Calculated properties

TiGeAs (I4mm, #107) was studied in PET-OMat-S (machine-learned potential), where its bulk modulus equals 103 GPa.
ordered CGe<sub>0.5</sub>Si<sub>4.5</sub> (P3m1, #156) was studied in HSE06, where its bulk modulus equals 111 GPa.
Sr2Ca2Zn2Bi3As (Cm) was studied in PBEsol, where its bulk modulus equals 39 GPa.
MoAl4 (I4/m) was studied in SevenNet-0 (machine-learned potential) (remark: doubtful: it relaxed to a cell whose proportions differ from the given one's by over 8%), where its bulk modulus equals 114 GPa.